Simulation summary

hybrid DFT (HSE06) predicts that K2NaPO4 in I-4 has a theoretical smallest direct band-gap energy Eg,dir of 6.15 eV.
hybrid DFT (HSE06) gives 6H-Ba3SrTa2O9 a theoretical smallest direct band-gap energy Eg,dir of 5.74 eV.
hybrid DFT (HSE06) gives BeNH in Pmn2_1 a theoretical smallest direct band-gap energy Eg,dir of 5.25 eV.
hybrid DFT (HSE06) gives K2Ce(BO3)2 in R-3m a theoretical smallest direct band-gap energy Eg,dir of 3.16 eV.